First-principles data

r2SCAN gives the (110) surface of Ru4Pt3 in I4/mmm (5.7 Å film) a N(E) within ~0.2 eV of E<sub>F</sub> of 1.085 states/eV per atom.
r2SCAN predicts that ordered AlAs<sub>0.5</sub>Sb<sub>0.5</sub> in Pm has a lattice parameter a of 7.260 angstrom, a lattice parameter b of 4.195 angstrom, a length of lattice vector c of 10.28 angstrom and an angle β between the conventional lattice vectors a and c of 90.04 °.
r2SCAN predicts that the point defect Zr<sub>In</sub><sup>0</sup> in Heusler ZrAu<sub>2</sub>In in Fm-3m (32-atom cell) has a N(E) within ~0.4 eV of E<sub>F</sub> of 0.394 states/eV per atom.
PET-OMat-S (machine-learned potential) gives ZrNbN in P4/nmm a cell volume per atom of 14.6 Å3/atom.
PBEsol predicts that the point defect Sn<sub>Pt</sub> in PtIn<sub>2</sub> in Fm-3m (6.25% Sn) (remark: doubtful) has a N(E) within ~0.4 eV of E<sub>F</sub> of 0.354 states/eV per atom.
vdW-DF3-opt1 gives TcP<sub>3</sub> in Pnma (remark: doubtful: it includes the strain energy of another functional's geometry) a ΔH<sub>f</sub> of -0.49 eV/atom.
SOGGA predicts that TiRu<sub>2</sub>Pt<sub>2</sub>Al<sub>3</sub> in P4mm has a N(E) within ~0.2 eV of E<sub>F</sub> of 0.324 states/eV per atom.
Stillinger-Weber (force field) gives Zn<sub>8</sub>S<sub>6</sub>TeSe in Pm a modulus of rigidity (Hill average) of 31.83 GPa, an E<sub>Hill</sub> of 85.41 GPa, a Γ-point frequency of the computational cell's topmost phonon branch of 457.6 1/cm, an enthalpy of mixing ΔH<sub>mix</sub> from the R3m end members Zn<sub>4</sub>S<sub>3</sub>Te and Zn<sub>4</sub>S<sub>3</sub>Se of 2.005 meV atom⁻¹, a Poisson's ratio (Hill) of 0.342 and a polycrystalline longitudinal elastic wave velocity v<sub>l</sub> of 5.435 km/s.
vdW-DF3-opt1 gives Ca2Au4SO7 in P1 (close pair) (remark: doubtful: it includes the strain energy of another functional's geometry) a defect–defect interaction energy (negative if attractive) of -0.448 eV.
r2SCAN+D3(BJ)-ATM predicts that a LaBiO<sub>4</sub>(001) slab in C2/c (4.1 Å film) has an ionization potential of 6.08 eV.
HSE06 predicts that a Sr<sub>2</sub>Ag<sub>2</sub>PBi(11-20) slab in P3m1 (6.9 Å film) has an E<sub>vac</sub> − E<sub>CBM</sub> of 2.72 eV.
PBEsol gives the point defect Vac<sub>Ir</sub><sup>0</sup> (site 1 of 2) in Y<sub>5</sub>Ir<sub>4</sub>Pd in P4/mmm (40-atom cell) a N(E) within ~0.4 eV of E<sub>F</sub> of 0.528 states/eV per atom.
mTASK predicts that a 2D sheet of In<sub>2</sub>Ga<sub>2</sub>SSe<sub>3</sub> in Pm (2 layers) has a calculated band gap E<sub>g</sub> of 2.53 eV.
HISS gives Mg2La3In in P4/mmm a N(E) within ~0.2 eV of E<sub>F</sub> of 0.957 states/eV per atom.
PBEsol predicts that a thin (110)-oriented layer of ScAg<sub>8</sub>Zn<sub>2</sub> (about 8 Å thick (on the ordered crystal's own axes), with Cu for the outermost Ag) has an E<sub>vac</sub> − E<sub>F</sub> of 4.47 eV.
r2SCAN predicts that the point defect Vac<sub>Ga</sub><sup>0</sup> (site 3 of 5) in InGa<sub>5</sub>AlSb<sub>7</sub> in Cm (42-atom cell) has a largest atomic spin magnetic moment of 0.143 μB.